Calculations on a (010)-oriented CsPbAs surface (#160) (19.6 Å film) with PBEsol yield a γ_surf of 0.35 J/m².
With PBEsol, we obtain for a (110)-oriented Mg3BN3 surface (#123) (4.4 Å film) a γ_surf of 0.82 J/m².
Calculations on a (010)-oriented BeZnTe2 surface (#26) (7.1 Å film) with PBEsol yield a γ_surf of 0.35 J/m².
Calculations on a (100)-oriented WPd3 surface (#139) (5.8 Å film) with MACE-MPA-0 (machine-learned potential) yield a γ_surf of 2.10 J/m².
With HSE06, we obtain for a (0001)-oriented Ta2Nb5 surface (#166) (19.9 Å film) (remark: doubtful: it includes the strain energy of another functional's geometry) a γ_surf of 2.88 J/m².
Calculations on a (11-20)-oriented MgHf2C surface (#166) (4.9 Å film) with SevenNet-0 (machine-learned potential) yield a γ_surf of 1.72 J/m².
With HSE06, we obtain for a (100)-oriented RaPo3 surface (#127) (4.1 Å film) a γ_surf of 0.29 J/m².
With HSE06, we obtain for a (110)-oriented HgSnBi2 surface (#225) (10.8 Å film) (remark: doubtful: it includes the strain energy of another functional's geometry) a γ_surf of 0.20 J/m².